First-principles data

Crystal	Case	Method	Remark	Contact hyperfine parameter for O-17 [MHz]	Smallest-magnitude ¹⁷O A-tensor principal component [MHz]	Oxygen-17 principal hyperfine parameter A of intermediate magnitude [MHz]	¹⁷O HFC tensor principal value of greatest magnitude [MHz]
amorphous InGaZnO4 of low density (4.75 g/cm³)	O atom (neighbours Ga at 1.86 Å (which has 4 O), Ga at 1.87 Å (3 O), Ga at 1.94 Å (4 O); 3.0 Å from the defect) at an O vacancy holding two H (charge +1; as H2; the missing O was bonded to 1 Ga and 2 Zn; nearest metals Ga at 1.8 Å, Zn at 2.6 Å, Zn at 2.8 Å, In at 3.1 Å and Ga at 3.7 Å)	DFT-r2SCAN	not checked against measurements; a learned potential made the glass; the structure isn't a minimum in HSE06; this form is never the stable one in HSE06	-44.9	-33.2	-33.5	-68.0